DFT results

* Si (Fd3̄m), cleavage along a (100) plane doped with Ge at Si sites, 1.69 Ge per nm² or 1 per 4 primitive cells of the plane, neutral cell, cut between atomic planes 1.36 Å apart: r2SCAN meta-GGA rigid decohesion energy at an opening of 2.2 Å 4.269 J m-2, unrelaxed cleavage energy at full separation 4.717 J m-2
* Cu (Fm-3m), cleavage through a sheet of Y on Cu sites in the (111) plane, 4.52 Y per nm² or 1 per 4 primitive cells of the plane, neutral cell, cut between atomic planes 2.06 Å apart: r2SCAN meta-GGA rigid decohesion energy at an opening of 2.2 Å 1.626 J m-2, unrelaxed cleavage energy at full separation 2.102 J m-2
* Al (Fm3̄m), cleavage along a (111) plane doped with Co at Al sites, 3.63 Co per nm² or 1 per 4 primitive cells of the plane, neutral cell, cut between atomic planes 2.30 Å apart: r2SCAN meta-GGA rigid decohesion energy at an opening of 0.25 Å 0.176 J m-2, rigid decohesion energy at an opening of 0.45 Å 0.468 J m-2, rigid decohesion energy at an opening of 0.51 Å 0.563 J m-2, rigid decohesion energy at an opening of 0.65 Å 0.782 J m-2, rigid decohesion energy at an opening of 0.9 Å 1.129 J m-2, rigid decohesion energy at an opening of 1.4 Å 1.593 J m-2
* Ru (P63/mmc), cleavage through a sheet of Li on Ru sites in the (0001) plane, 3.95 Li per nm² or 1 per 4 primitive cells of the plane, neutral cell, cut between atomic planes 2.13 Å apart: r2SCAN meta-GGA rigid decohesion energy at an opening of 0.25 Å 0.410 J m-2, rigid decohesion energy at an opening of 0.45 Å 1.033 J m-2, rigid decohesion energy at an opening of 0.54 Å 1.336 J m-2, rigid decohesion energy at an opening of 0.65 Å 1.706 J m-2, rigid decohesion energy at an opening of 0.9 Å 2.497 J m-2, rigid decohesion energy at an opening of 1.4 Å 3.706 J m-2
* Co (P6₃/mmc), cleavage along a (0001) plane doped with Zr at Co sites, 4.78 Zr per nm² or 1 per 4 primitive cells of the plane, neutral cell, cut between atomic planes 1.98 Å apart: DFT (PBEsol) rigid decohesion energy at an opening of 0.25 Å 0.364 J m-2, rigid decohesion energy at an opening of 0.45 Å 0.943 J m-2, rigid decohesion energy at an opening of 0.58 Å 1.363 J m-2, rigid decohesion energy at an opening of 0.65 Å 1.588 J m-2, rigid decohesion energy at an opening of 0.9 Å 2.348 J m-2, rigid decohesion energy at an opening of 1.4 Å 3.503 J m-2
* BN (P6₃/mmc), decohesion between adjacent (101̄0) planes, layered hexagonal structure, cut between atomic planes 1.44 Å apart, with B and N outermost on both sides: r²SCAN+rVV10 rigid decohesion energy at an opening of 1.4 Å 10.126 J m-2, rigid decohesion energy at an opening of 1.9 Å 11.426 J m-2, rigid decohesion energy at an opening of 2.6 Å 12.175 J m-2, rigid decohesion energy at an opening of 3.6 Å 12.435 J m-2, unrelaxed cleavage energy at full separation 12.527 J m-2
* Au (Fm3̄m), cleavage along a (111) plane doped with In at Au sites, 3.39 In per nm² or 1 per 4 primitive cells of the plane, neutral cell, cut between atomic planes 2.38 Å apart: r2SCAN meta-GGA unrelaxed cleavage energy at full separation 1.499 J m-2
* Al₃Sc (Pm3̄m), decohesion between adjacent (110) planes, L12 structure, cut between atomic planes 1.44 Å apart, with Al and Sc outermost on one side and Al on the other: r2SCAN meta-GGA rigid decohesion energy at an opening of 0.15 Å 0.075 J m-2, rigid decohesion energy at an opening of 0.3 Å 0.266 J m-2, rigid decohesion energy at an opening of 0.45 Å 0.526 J m-2, rigid decohesion energy at an opening of 0.6 Å 0.833 J m-2, rigid decohesion energy at an opening of 0.8 Å 1.228 J m-2, rigid decohesion energy at an opening of 1.05 Å 1.672 J m-2
* WSi2 (I4/mmm), cleavage on the (100) plane, C11b structure, cut between atomic planes 1.61 Å apart, with W and Si outermost on both sides: r2SCAN meta-GGA rigid decohesion energy at an opening of 0.15 Å 0.174 J m-2, rigid decohesion energy at an opening of 0.3 Å 0.613 J m-2, rigid decohesion energy at an opening of 0.45 Å 1.207 J m-2, rigid decohesion energy at an opening of 0.6 Å 1.872 J m-2, rigid decohesion energy at an opening of 0.8 Å 2.750 J m-2, rigid decohesion energy at an opening of 1.05 Å 3.700 J m-2
* MgF2 (P42/mnm), cleavage on the (100) plane, rutile-type structure, cut between atomic planes 0.49 Å apart, with F outermost on both sides: r2SCAN meta-GGA rigid decohesion energy at an opening of 1.05 Å 1.391 J m-2, rigid decohesion energy at an opening of 1.4 Å 1.713 J m-2, rigid decohesion energy at an opening of 1.9 Å 1.978 J m-2, rigid decohesion energy at an opening of 2.6 Å 2.140 J m-2, rigid decohesion energy at an opening of 3.6 Å 2.209 J m-2, unrelaxed cleavage energy at full separation 2.231 J m-2
* BaTiO₃ (P4mm), decohesion between adjacent (100) planes, tetragonal perovskite structure, cut between atomic planes 1.99 Å apart, with Ti and O outermost on one side and Ba and O on the other: r2SCAN meta-GGA (remark: in r2SCAN the structure is unstable, or nearly so, even before it's strained) rigid decohesion energy at an opening of 0.15 Å 0.101 J m-2, rigid decohesion energy at an opening of 0.3 Å 0.325 J m-2, rigid decohesion energy at an opening of 0.45 Å 0.593 J m-2, rigid decohesion energy at an opening of 0.6 Å 0.864 J m-2, rigid decohesion energy at an opening of 0.8 Å 1.198 J m-2, rigid decohesion energy at an opening of 1.05 Å 1.546 J m-2
* MoP (P-6m2), cleavage on the (0001) plane, WC-type structure, cut between atomic planes 1.59 Å apart, with P outermost on one side and Mo on the other: r2SCAN meta-GGA rigid decohesion energy at an opening of 0.15 Å 0.215 J m-2, rigid decohesion energy at an opening of 0.3 Å 0.736 J m-2, rigid decohesion energy at an opening of 0.45 Å 1.421 J m-2, rigid decohesion energy at an opening of 0.52 Å 1.758 J m-2, rigid decohesion energy at an opening of 0.6 Å 2.143 J m-2, rigid decohesion energy at an opening of 0.8 Å 3.032 J m-2